Calculated properties

[r2SCAN ΔSCF on r2SCAN+rVV10 geometries] pristine Ru(0001), C atom (in C8H20N2Si; bonded to N and 3 C; C-N 1.48 Å, C-C 1.53 Å) of reacted SiH2(NHtBu)2 (split into C8H21N2Si (on Ru) and H (on Ru)), adsorption density 0.63 nm⁻² (remark: not checked against measurements; other products may be lower): initial-state part of the C 1s shift (relative to C bonded to N and 3 C in gaseous SiH2(NHtBu)2, after adding the adsorbate-free surface's work function) = 1.20 eV